monoclinic ScBi2SbTe6 (space group No. 8), 2D sheet, number of layers: 1
functional: DFT-PBE
calculated VBM–CBM gap: 1.0 eV

delafossite CuYO2 (11-20) (space group No. 166), 5.3 Å thin film
functional: DFT-PBEsol
ionization potential: 3.5 eV

PdAu (space group R-3m), (11-20) surface, 5.6 Å film
functional: DFT-PBE
remark: doubtful
electronic density of states near the Fermi level (within about 0.2 eV): 0.958 states/eV per atom

monoclinic potassium hydrosulfide (KHS) (space group No. 11), (010)-oriented surface, 9.7 Å thin film
functional: DFT-PBEsol
calculated VBM–CBM gap: 3.2 eV

monoclinic Ga2NAs (space group No. 8)
functional: DFT-PBE
calculated VBM–CBM gap: 0.0 eV

monoclinic BiSb3Te6 (space group No. 8), 2D sheet, number of layers: 1
functional: DFT-r2SCAN
ionization potential: 5.1 eV

W2MoReS8, sheet
functional: DFT-r2SCAN
remark: doubtful: a missing or small moment may come from starting with too little spin, or none
electronic density of states near the Fermi level (within about 0.4 eV): 0.353 states/eV per atom

tetragonal TiMoN (100) (space group No. 119), 6.4 Å thin film
functional: DFT-PBE
work function Φ: 3.8 eV

rhombohedral CrPI (space group No. 160)
functional: MACE-MPA-0 (machine-learned potential)
remark: doubtful: it includes the strain energy of another functional's geometry
ΔH_f: 0.1 eV atom⁻¹

monoclinic CoNi2Sn2S2 (space group No. 12)
functional: DFT-PBE
remark: doubtful: it includes the strain energy of another functional's geometry
Ni3Sn2S2–Co3Sn2S2 mixing energy (R-3m endmembers as reference): 14.72 meV atom⁻¹

wurtzite BeSe (space group P63mc), (11-20) surface, 7.3 Å film
functional: DFT (LDA)
conduction band minimum below the vacuum level: 3.3 eV

CaF2, (010) film, about 7 Å thick, with Cl for the outermost F
functional: PBEsol+D3(BJ)
ionization potential: 8.0 eV

rutile GeO2 (space group P42/mnm), (100) surface, 8.9 Å film
functional: MACE-MPA-0 (machine-learned potential)
surface energy per unit area: 0.9 J m⁻²

orthorhombic AgTaS3 (001) (space group No. 62), 12.3 Å thin film
functional: DFT-PBEsol
surface energy per unit area: 0.2 J m⁻²

Ga2Al2N3P (space group P3m1), neutral Ga vacancy (4-fold site), 32-atom cell
functional: DFT-PBEsol
average nearest-neighbor outward relaxation at the defect site: 0.132 Å
maximum displacement of a host atom from its unrelaxed position: 0.243 Å

Au5CuSn6 (space group P-3m1), neutral Au vacancy (site 3 of 3), 36-atom cell
functional: PW91
remark: doubtful
electronic density of states near the Fermi level (within about 0.4 eV): 0.349 states/eV per atom

orthorhombic Ga3PAs2 (010) (space group No. 44), 11.8 Å thin film
functional: DFT-PBE
surface energy per unit area: 0.6 J m⁻²

orthorhombic ZrTiPt2Si2 (100) (space group No. 31), 5.8 Å thin film
functional: DFT (LDA)
work function Φ: 4.4 eV

D022 vanadium trialuminide (100), 5.7 Å thin film
functional: vdW-DF
remark: doubtful: it includes the strain energy of another functional's geometry
surface energy per unit area: 1.8 J m⁻²

InGa2AlO6 (space group Cm)
functional: DFT-PBEsol
lattice parameter a: 12.24 Å
cell length b: 3.088 Å
lattice constant c: 6.025 Å

rhombohedral InAl4Sb5 (11-20) (space group No. 160), 4.5 Å thin film
functional: revPBE
remark: doubtful: it includes the strain energy of another functional's geometry
surface energy per unit area: 0.4 J m⁻²

cubic Mn3Ge (111) (space group No. 221), 6.2 Å thin film
functional: DFT-PBEsol
electronic density of states near the Fermi level (within about 0.2 eV): 1.372 states/eV per atom
spin polarization P close to the Fermi level: -0.56 %
largest on-site spin moment: 1.993 Bohr magnetons

monoclinic PdNb2O3S3 (space group No. 8)
functional: MACE-MPA-0 (machine-learned potential)
remark: doubtful: it includes the strain energy of another functional's geometry
ΔH_f: -1.3 eV atom⁻¹

rhombohedral GeLu2TiO6 (space group No. 146)
functional: MACE-MPA-0 (machine-learned potential)
bulk modulus: 135 GPa